{"compound": "TMS-functionalized α-cristobalite SiO2(101) with 2.4 O-TMS and 2.4 OH per nm²", "system": "Hf atom (in a molecule with no bond to the surface; bonded to 3 N and 5 C) of intact adsorbed HfCp(NMe2)3, coverage = 0.61/nm2", "method": "r²SCAN ΔSCF on r²SCAN+rVV10 geometries", "remark": "its lab check passed, but had no case like this; one of several forms of this termination; its calibration, in a metal, may not carry over; less sure for a transition metal in a compound", "core-level Hf 4f7/2 binding energy (from the vacuum level of the adsorbate-free surface, calibrated to one measured line) [eV]": 19.74}
{"compound": "orthorhombic rhodium silicide", "space_group": "Pnma", "system": "diffusion of interstitial He, via kick-out of Si by He, along the fastest diffusion direction, [010]", "method": "RPBE + harmonic transition-state theory on rescaled r²SCAN geometries and vibrations", "remark": "not checked against measurements", "log10 of the diffusivity in m²/s (100 °C)": -17.0, "log10 of the diffusivity in m²/s (400 °C)": -12.1, "log10 of the diffusivity in m²/s (800 °C)": -9.8, "activation energy of diffusion (Arrhenius slope at 400 °C) [eV]": 0.82, "log10 of the diffusion prefactor D0 in m²/s (400 °C)": -5.9}
{"compound": "Ge-doped 2H-MoS2 (P63/mmc) with 2.08% of S sites substituted (7.7×10²⁰ cm⁻³)", "system": "layered bulk crystal, periodic neutral dopants, pristine r2SCAN+rVV10 cell, no SOC", "method": "HSE06 on r²SCAN+rVV10 geometries", "remark": "not checked against measurements; one dopant per cell can't show mixed charge states", "number of free carriers per dopant in the host's bands": 0.00}
{"compound": "an extra Re atom in amorphous Ru46W28N26", "system": "relaxed from the largest voids, mean over sites", "method": "r²SCAN", "remark": "a learned potential made the glass", "Bader charge of Re (at the easiest hop's saddle) [e]": 0.74, "Bader volume of Re (at the easiest hop's saddle) [Å³]": 15.2, "magnetic moment of Re (at the easiest hop's saddle) [μB]": 0, "distance from Re to its nearest atom (at the easiest hop's saddle) [Å]": 2.00}
{"compound": "Cu (fcc) sigma-3 (112)[1-10] symmetric tilt grain boundary containing Cr", "system": "areal solute density 1/0.63 nm⁻²", "method": "r²SCAN", "remark": "not checked against measurements", "free-surface segregation energy from a substitutional site in bulk Cu (negative if bound) (solute left where the cleavage finds it) [eV]": -0.09}
{"compound": "nitrogen vacancy near the Al2SiO5/GaN(0001) interface", "system": "GaN side of interface 2, the N-face (000-1) of GaN facing Al2SiO5, 3.5 Å in, 4 Ga neighbours", "method": "HISS", "remark": "one site in one model; the same calculation in HSE06 missed its lab check", "transition level above valence band of GaN (+1/-1) [eV]": 3.82}
{"compound": "Ti-substituted Pbca ZrO2 (antipolar orthorhombic), Ti/(all cations) = 12.5%", "system": "epitaxial constraint: polar phase (111), biaxial strain +2%, orientation of lowest energy for this phase, 1 SQS, Zr28Ti4O64", "method": "HSE06 on r²SCAN+rVV10 geometries", "remark": "not checked against measurements", "theoretical band gap (counting any defect levels) [eV]": 4.45}
{"compound": "bare Ni(111)", "system": "ordered monolayer of the amine C8H19N (R-NH2 → RNH2*, R = octyl), 4.81 molecules per nm², 1 per cell", "method": "r²SCAN+rVV10 on rev-vdW-DF2 geometries", "remark": "not checked against measurements", "reaction energy per molecule (from the uncoated surface and the gas, negative if favourable) [eV]": -1.51, "work function of the uncoated surface [eV]": 5.00}
{"compound": "zinc blende gallium phosphide", "system": "Ga-site Nb", "method": "HSE06", "emission width at 300 K (electron capture at charge +1) [eV]": 0.22}
{"compound": "Ga-Zn-O in the amorphous phase (Ga:Zn at. ratio 1:1)", "system": "Ga atom (bonded to 6 O at 1.92 to 2.27 Å), quenched structure 7, no defects", "method": "HSE06 on r²SCAN geometries", "remark": "such values missed their lab check; a learned potential made the glass", "quadrupole coupling C_Q of ⁷¹Ga [MHz]": 13.9}
{"compound": "interstitial H beneath the Al-terminated (110) surface of γ-TiAl", "system": "indices of the four-atom cell, the most weakly bound atom of an adsorbed layer of 10.2 H atoms/nm² (7 per cell), with the others left on the surface, most stable site 2.15 to 5 Å deep", "method": "BEEF-vdW on rescaled rev-vdW-DF2 geometries", "remark": "the same calculation in rev-vdW-DF2 missed its lab check on pure metals", "energy relative to H on the surface [eV]": 0.35}
{"compound": "an intermediate of the gas-phase ligand exchange Mo(CH2CHCH2)Cp(CO)2 + GeH4 → MoHCp(CO)2 + GeH3CH2CHCH2", "system": "singlet, whose only reacting bonds are the old Mo-C and the new Mo-H", "method": "ωB97X-D3(BJ)", "Ge-C distance (bond that the reaction forms) [Å]": 3.03, "Ge-C Mayer bond order (bond that the reaction forms)": 0.02}